Simulation summary

We ran r²SCAN+rVV10 on tetragonal SrTiO3(001) with a TiO2 top layer, originally bare, after O-to-Cl substitution of 5.0 O per nm² at 2 Cl per replaced O (1.21 nm^2 surface supercell) (remark: a rebuilt layer, which a real surface needn't reach; from a provisional projection) and found that its mean Ti–O back-bond ICOHP on the unmodified surface (bonds that stay intact, surface Ti later lifted and bonded to 3 added Cl) is -4.74 eV and its mean ICOHP per surviving Ti–O back bond on the modified surface (lifted surface Ti bonded to 3 of the added Cl atoms) is -6.26 eV.
When B on O's site in wurtzite ZnO [P63mc] (charge +3, B relaxed off the site, like an interstitial beside a vacancy, no free-carrier scattering, 1e20 defects/cm³, averaged over directions) is calculated with r²SCAN + T-matrix and Boltzmann transport (remark: this method missed its lab check on dopants that give free carriers; the defect's scattering is probably a little low), the κL (300 K, boundary MFP 20 nm) is 6.69 W/m·K, the κL (300 K, boundary MFP 100 nm) is 9.76 W/m·K and the κL (300 K, boundary MFP 1000 nm) is 13.3 W/m·K.